DFT results

Task: estimate the HSE06 result for monoclinic PdLa<sub>4</sub>PS<sub>2</sub> [P2/m].
Answer: formation energy per atom -1.82 eV/atom

Q: What does vdW-DF-cx give for monoclinic AuK<sub>2</sub>Br<sub>5</sub> [C2/m] (remark: doubtful: it includes the strain energy of another functional's geometry)?
A: The formation energy per atom is -1.26 eV/atom.

Task: estimate the r2SCAN result for tetragonal Zn<sub>2</sub>Rh<sub>5</sub>Ti [I4/mmm].
Answer: formation energy per atom -0.53 eV/atom

Task: estimate the BEEF-vdW result for tetragonal InSrBa<sub>2</sub> [P4/mmm] (remark: doubtful: it includes the strain energy of another functional's geometry).
Answer: formation energy per atom -0.23 eV/atom

Task: estimate the SevenNet-l3i5 (machine-learned potential) result for monoclinic ZnMgGeSi<sub>2</sub>O<sub>8</sub> [Cm].
Answer: formation energy per atom -2.20 eV/atom

Task: estimate the SevenNet-l3i5 (machine-learned potential) result for monoclinic SnGa<sub>3</sub>Al<sub>2</sub>Ag<sub>2</sub>Ba<sub>2</sub> [C2].
Answer: formation energy per atom -0.39 eV/atom

Q: What does r2SCAN+D4 give for GaLiSi<sub>2</sub>O<sub>6</sub> clinopyroxene [C2/c]?
A: The formation energy per atom is -2.75 eV/atom.

Q: What does r2SCAN+rVV10 give for tetragonal AgNi<sub>2</sub>Zr<sub>2</sub> [P4/mbm]?
A: The formation energy per atom is -0.36 eV/atom.